DFT results

| formula | space group | theory | atomic volume [Å^3/atom] |
|---|---|---|---|
| PtCuAl | P3m1 | LDA | 14 |
| SnAs | I4mm | PBEsol | 24 |